r2SCAN run on CdZnO2 (Pmn21), (100) surface finished: surface energy = 0.91 J/m2
r2SCAN run on TaW₂Si₆(111) surface (C222, No. 21) finished: surface energy = 2.10 J/m2
r2SCAN run on LiTaCo2 (Fm-3m) finished: formation energy = 0.02 eV/atom
the Boltzmann equation for a metal (r2SCAN, scaled by Ziman's formula, with PBEsol's spin-orbit correction) run on Pd₃AuBi₈ (R-3, No. 148) finished: phonon-limited resistivity at 77 K by Ziman's formula in r2SCAN, with any correction for spin-orbit coupling = 17.90 μΩ cm